Simulation summary

transition-state theory on rev-vdW-DF2//r²SCAN+rVV10 (no better than guessing on published processes) run on bare Mo(110) versus aminated monoclinic HfO2(001), with 3.8 bridging NH2 and 3.8 bridging OH per nm², initial uptake of MoOCl4 with no inhibitor, 10 Pa precursor partial pressure (remark: this method missed its lab check on sticking probabilities; first steps on ideal surfaces, not a film's selectivity; the slab has a lower form; this approach missed its lab check on selectivity; uptake on Mo(110) may be too high; uptake on nitrided HfO2 is rough) finished: log10 of the uptake rate on Mo(110) over that on nitrided HfO2 (250 °C) = 0.6, log10 of the uptake rate on Mo(110) over that on nitrided HfO2 (400 °C) = 1.0, log10 of the uptake rate on Mo(110) over that on nitrided HfO2 (550 °C) = 1.3